| crystal | space group | case | method | result | expt. |
|---|---|---|---|---|---|
| rhombohedral La₄Tc₃O₁₂ | R3̄, no. 148 | - | HSE06 hybrid DFT | computed least direct gap 3.01 eV; density 7.20 g/cm³; energy above competing phases 9 meV/atom | - |
| tetragonal Rh₂WO₆ | P4₂/mnm, no. 136 | - | r²SCAN+U | shear modulus 92 GPa; Young's modulus 246 GPa | - |
| orthorhombic BiCu₃O₄ | Ibam, no. 72 | - | r²SCAN+rVV10 | net magnetic moment 0.0 μB per atom | - |
| NiCdZn | Imma | - | r²SCAN+rVV10 | formation energy -0.1 eV per atom | - |
| cubic NbWMn₂ | Fm3̄m, no. 225 | - | r2SCAN meta-GGA | formation energy 0.2 eV per atom | - |
| monoclinic ordered Cd₀.₅Zn₁.₅AsI | C2, no. 5 | shells: As 4p I 5p | PBEsol-1/2 on As 4p and I 5p | excess of the least direct gap over the band gap in PBEsol-1/2 on As 4p and I 5p 0.00 eV | - |
| AgNiSbXeF11 | C2/c | - | r2SCAN meta-GGA | volume 15 Å³ per atom | - |
| cubic arsenic(III) oxide | - | - | diffusion Monte Carlo on cohesion (with LDA's fixed nodes, against r²SCAN) | correction by diffusion Monte Carlo to the cohesive energy -0.04 eV per atom | - |
| orthorhombic NbPd₃Te₃ | Pnma, no. 62 | - | r²SCAN+rVV10 | formation energy -0.4 eV per atom | - |
| hexagonal TiO₂ (titanium(IV) oxide) | P6₃/mmc, no. 194 | - | r²SCAN+rVV10 | formation energy -2.7 eV per atom | TiO2 (phase not stated): formation enthalpy = -944.1 kJ/mol, or -3.262 eV/atom (298 K) |
| Ti2RuO | P-6m2 | - | r2SCAN meta-GGA | density 7.16 g/cm³; energy above competing phases 351 meV/atom; cohesive energy 6.10 eV/atom; states at Fermi level 0.77 per eV per atom | - |
| tetragonal Fe₃SnSi | P4/nmm, no. 129 | - | r2SCAN meta-GGA | volume 14 Å³ per atom | - |